Calculations on Ca2MgZn (space group Cmcm) with r²SCAN yield a mean energy of a set of vacancies of 1.00 eV.
With r²SCAN, we obtain for Cd₄SrGe₂ (space group Cmmm, #65) a bulk modulus of 56 GPa.